PBEsol+D3(BJ) run on orthorhombic gold tin antimonide (AuSn2Sb2) in Aea2 (remark: doubtful) finished: average DOS within approximately ±0.2 eV of the Fermi level = 0.482 states/eV per atom
GGA-PBEsol run on orthorhombic ordered Ta0.5Nb0.5P in Imm2, under biaxial strain of +0.5% in the (010) plane finished: total energy per atom referenced to zero strain = 0.864 meV per atom, average in-plane normal stress (+ tensile, − compressive) = 1.748 GPa
GGA-PBE run on orthorhombic palladium copper antimonide (Pd3Cu3Sb2) in Pmm2 finished: average DOS within approximately ±0.2 eV of the Fermi level = 0.384 states/eV per atom
MACE-MPA-0 (machine-learned potential) run on tetragonal CuBiOTe in P4/nmm finished: mean atomic volume = 20.0 Å³ per atom
GGA-PBE run on 2H-gallium antimonide finished: mean atomic volume = 30.0 Å³ per atom
GGA-PBE run on orthorhombic Sn2GeSiO8 in Cmm2, under biaxial strain of +1.5% in the (010) plane finished: total energy per atom referenced to zero strain = 7.724 meV per atom, average in-plane normal stress (+ tensile, − compressive) = 7.489 GPa
GGA-PBE run on tetragonal Ta-Ni-Al compound TaNiAl2 in I-4m2, under uniaxial strain of +2% in the [110] direction finished: average DOS within approximately ±0.2 eV of the Fermi level = 0.785 states/eV per atom, average Fermi velocity = 3.127 10⁵ m/s, total energy per atom referenced to zero strain = 4.162 meV per atom, axial stress under uniaxial loading (tensile positive) = 4.385 GPa
HSE06@PBE run on trigonal K3Sb2Cl9 in P321, (0001)-plane biaxial strain: +3%, cell clamped out of plane finished: calculated bandgap = 3.31 eV